ωB97X-D3(BJ) gives gaseous W(C6H6)2 (name: bis(benzene)tungsten) a r(W-C) (center to ligand) of 2.275 Å and a C6H6-W-C6H6 angle of 180 degrees. ωB97X-D3(BJ) predicts that gaseous W(CO)(NH3) (name: ammine(carbonyl)tungsten) has an interatomic distance d(W-C) of 2.024 Å, an interatomic distance d(W-N) of 2.222 Å and an angle subtended at W by C and N of 180 degrees. ωB97X-D3(BJ) predicts that the transition state of the gas-phase silylation WH2Cp2 + SiH4 → WH2(SiH3)Cp + CpH (singlet PES, step 1/2) has a tungsten–carbon distance for the bond that the reaction cleaves of 2.27 Å, a Mayer bond order of the reaction's scissile W–C bond of 2.36, a hydrogen–silicon distance for the bond that the reaction cleaves of 1.59 Å, a Mayer bond order of the reaction's scissile H–Si bond of 0.59, a r(W–Si) for the bond made in the reaction of 2.84 Å and a tungsten-silicon bond order from Mayer analysis for the bond that the reaction forms of 0.39. ωB97X-D3(BJ) predicts that the gas-phase reaction WF6 + Si(CH3)(OSiH3)3 → W(CH3)F5 + SiF(OSiH3)3 (second reactant: a molecular model of a methyl; surface modeled: a low-k organosilicate) has a W–C internuclear separation for the new bond in the first-listed product of 2.11 Å, a Mayer bond order of the new W-C bond in the first product of 1.09, a net atomic charge of W in the first product by Hirshfeld partitioning of 0.93 e, a d(Si–F) of the new bond in the second product of 1.58 Å, a MBO of the newly formed Si–F bond in product 2 of 1.22 and a Hirshfeld (stockholder) charge on the reaction-centre Si of the second product of 0.63 e. ωB97X-D3(BJ) gives the transition state of the gas-phase ligand exchange WH2Cp2 + Al(CH3)3 → WH2(CH3)Cp + Al(CH3)2Cp (reaction path with spin multiplicity 1) a r_W–C (breaking bond) of 2.09 Å, a Mayer bond order of the breaking W–C bond of 2.38, a r_Al–C (breaking bond) of 2.42 Å, a Mayer bond order of the breaking Al–C bond of 0.30, a length of the forming W–C bond of 2.26 Å and a Mayer bond index for the forming W-C bond of 0.89. PBE0-D3(BJ) gives gaseous WPhCl5 a coordination bond length W-C, central atom to ligand of 2.135 Å, a shortest W-Cl distance, centre to ligand of 2.274 Å, a longest center-to-ligand W-Cl distance of 2.318 Å, an IAO atomic charge at the W center of 1.40 e and a QTAIM charge on the central W of 2.54 e. ωB97X-D3(BJ) predicts that an intermediate of the gas-phase silylation WH2Cp2 + SiH4 → WH2(SiH3)Cp + CpH (singlet state, reacting bonds present: old W–C and new W–Si only) has a tungsten–carbon distance for the bond that the reaction cleaves of 2.31 Å, a Mayer bond order of the reaction's scissile W–C bond of 2.14, a hydrogen–silicon distance for the bond that the reaction cleaves of 2.43 Å, a Mayer bond order of the reaction's scissile H–Si bond of 0.07, a r(W–Si) for the bond made in the reaction of 2.48 Å and a tungsten-silicon bond order from Mayer analysis for the bond that the reaction forms of 0.92. ωB97X-D3(BJ) predicts that the gas-phase ligand exchange WH2Cp2 + Al(CH3)3 → WH2(CH3)Cp + Al(CH3)2Cp has a W–C internuclear separation for the new bond in the first-listed product of 2.10 Å, a Mayer bond order of the new W-C bond in the first product of 1.01, a net atomic charge of W in the first product by Hirshfeld partitioning of 0.34 e, a d(Al–C) of the new bond in the second product of 2.26 Å, a MBO of the newly formed Al–C bond in product 2 of 1.88 and a charge on the aluminum centre in the second product by Hirshfeld partitioning of 0.50 e. ωB97X-D3(BJ) predicts that gaseous W(CO)2(PH3)⁻ (doublet, anion of: dicarbonyl(phosphine)tungsten) has a r(W-C) (center to ligand) of 1.897 Å, an interatomic distance d(W-P) of 2.288 Å, an angle C-W-C of 84 degrees and an angle subtended at W by C and P of 83 degrees.